Simulation summary

OFR2 predicts that a neutral Mg-on-Zr antisite (Mg$_\text{Zr}$) (site 5 of 5) in Mg$_3$HfZr$_{12}$ (No. 123) (32-atom supercell, elemental reference states) (remark: doubtful: it includes the strain energy of another functional's geometry) has a formation energy of 0.39 eV.
MACE-MPA-0 (machine-learned potential) gives a neutral I-site vacancy (V$_\text{I}$) (site 2 of 2) in Cs$_2$NbClI$_5$ (No. 107) (36-atom supercell, elemental reference states) a formation energy of 1.17 eV.
PET-OMat-S+D3(BJ) (machine-learned potential) gives a neutral Sn-site vacancy (V$_\text{Sn}$) (site 2 of 2) in CdSnSe$_2$ (No. 2) (24-atom supercell, elemental reference states) a formation energy of 0.91 eV.
LAK gives a neutral Sb-site vacancy (V$_\text{Sb}$) in double perovskite Sr$_2$AlSbO$_6$ (40-atom supercell, elemental reference states) (remark: doubtful: it includes the strain energy of another functional's geometry) a formation energy of 13.26 eV.
DFT-PBEsol predicts that a neutral Ca-site vacancy (V$_\text{Ca}$) (site 2 of 2) in Ca$_3$As$_2$P (No. 189) (36-atom supercell, elemental reference states) has a formation energy of 4.00 eV.
optB88-vdW gives a neutral Ga-on-Al antisite (Ga$_\text{Al}$) (site 4 of 4) in Ga$_4$Al$_4$N$_7$P (No. 8) (32-atom supercell, elemental reference states) (remark: doubtful: it includes the strain energy of another functional's geometry) a formation energy of 2.18 eV.
r²SCAN+rVV10 predicts that a neutral Se-site vacancy (V$_\text{Se}$) (site 2 of 6) in NbWSe$_3$Te (No. 156) (48-atom supercell, elemental reference states) has a formation energy of 3.94 eV.
BEEF-vdW gives a neutral Au-site vacancy (V$_\text{Au}$) (site 3 of 3) in PdAu$_5$In$_2$ (No. 55) (32-atom supercell, elemental reference states) (remark: doubtful: it includes the strain energy of another functional's geometry) a formation energy of -0.07 eV.
vdW-DF2 predicts that a neutral Nb vacancy in Nb2V3Al (R-3m) (24-atom cell, from the pure elements) has a formation energy of 3.37 eV.
PET-OMat-S (machine-learned potential) gives a neutral Ni-on-Pt antisite in PtNi3 (Cmmm) (32-atom cell, Ni-rich) a formation energy of 0.09 eV.
DFT-r2SCAN gives a neutral Sr-site vacancy (V$_\text{Sr}$) in SrPb$_2$SnTe$_4$ (No. 123) (32-atom supercell, elemental reference states) a formation energy of 5.18 eV.
PET-OMat-S (machine-learned potential) predicts that a neutral interstitial H atom (H$_\text{i}$) in strontium tellurate (No. 88) (24-atom supercell, elemental reference states) has a formation energy of -0.05 eV.
PET-OMat-S (machine-learned potential) predicts that a neutral Mg-site vacancy (V$_\text{Mg}$) (site 1 of 2) in Mg$_2$ZrSnO$_6$ (No. 146) (40-atom supercell, elemental reference states) has a formation energy of 8.38 eV.
DFT (LDA) predicts that a neutral P vacancy in AlBNP (R3m) (64-atom cell, from the pure elements) (remark: doubtful: it includes the strain energy of another functional's geometry) has a formation energy of 4.69 eV.
PET-OMat-S+D3(BJ) (machine-learned potential) gives a neutral Sb-site vacancy (V$_\text{Sb}$) (site 1 of 2) in Al$_6$PAs$_3$Sb$_2$ (No. 6) (24-atom supercell, elemental reference states) a formation energy of 3.08 eV.
DFT-HSE06 predicts that a neutral Ag-site vacancy (V$_\text{Ag}$) in Na$_4$Ag$_2$SbBi (No. 38) (32-atom supercell, elemental reference states) (remark: doubtful: it includes the strain energy of another functional's geometry) has a formation energy of 0.99 eV.
DFT-PBEsol predicts that a neutral Pb-site vacancy (V$_\text{Pb}$) (site 1 of 3) in Pb$_3$Cd$_3$S$_4$Se$_2$ (No. 8) (36-atom supercell, elemental reference states) has a formation energy of 2.24 eV.
r²SCAN+rVV10 gives a neutral Se-on-S antisite (Se$_\text{S}$) (site 2 of 2) in Pb$_6$S$_3$Se$_2$Te (No. 164) (36-atom supercell, elemental reference states) a formation energy of 0.12 eV.
mBEEF gives a neutral Sc-on-In antisite in ScPd2In2 (P-3m1) (30-atom cell, from the pure elements) (remark: doubtful: it includes the strain energy of another functional's geometry) a formation energy of -0.19 eV.
DFT-HSE06 gives a neutral Al-site vacancy (V$_\text{Al}$) (9-fold site) in Y$_3$Ru$_2$Al$_9$ (No. 71) (42-atom supercell, elemental reference states) (remark: doubtful: it includes the strain energy of another functional's geometry) a formation energy of 2.26 eV.
DFT-r2SCAN predicts that a neutral Co vacancy (next to 12 Co) in FeCo3 (R-3m) (36-atom cell, Fe-rich) has a formation energy of 1.93 eV.
DFT-PBEsol predicts that a neutral P-site vacancy (V$_\text{P}$) (next to 2 Nb and 4 Ta) in TaNbMoP$_3$ (No. 38) (30-atom supercell, elemental reference states) has a formation energy of 4.36 eV.
DFT-PBEsol gives a neutral Nb-on-Sr antisite (Nb$_\text{Sr}$) in Sr$_2$TaNbO$_6$ (No. 123) (40-atom supercell, elemental reference states) a formation energy of 4.87 eV.
r²SCAN+SOC gives a neutral Y-site vacancy (V$_\text{Y}$) (site 1 of 3) in MgY$_3$Ag$_4$ (No. 123) (32-atom supercell, elemental reference states) (remark: doubtful: it includes the strain energy of another functional's geometry) a formation energy of 1.80 eV.